Simulation summary

crystal	system	functional	remark	result
otherwise clean GaAs(110)	reaction H* + H* → H2(g) (recombinative desorption) at two top atoms that surface each other across a trough (Ga-H and As-H), 1.35 nm² cell	ωB97M-V//r2SCAN+rVV10	not checked against measurements	reaction energy ΔE_r to the isolated products -0.19 eV; pre-desorption reaction energy (to adsorbed products) -0.30 eV; desorption energy E_des (gaseous product) 0.12 eV
Al(CH3)Cl* fragmentation step giving AlCl* + CH3* on an Ru(0001) slab	-	rev-vdW-DF2	this method puts whole depositions too far uphill	reaction energy at infinite separation of the adsorbed species -0.34 eV
elementary step cyclo[C(CH2CH3)CH2CH2CH2CH2]* → cyclo[C(CH2CH3)CH2CH2CH2CH]* + H* on the Ni(111) surface	-	RPBE//rev-vdW-DF2	not checked against measurements	reaction energy at infinite separation of the adsorbed species -0.24 eV
Si(100)(2×1)-H, one H atop each dimer atom	etch step F2(g) → F (on a further Si and a further Si) + F (on the site's own Si), with the surface's Si-Si and Si-Ge parted (the first reaction of F2 near the Si-Ge back bond of (*Ge)2(*GeH)SiH; Ge in place of three of the site's Si neighbours), simulation cell with a 1.18 nm² cross-section parallel to the surface	r2SCAN+rVV10	not checked against measurements	E(product) − E(separated reactants) -5.80 eV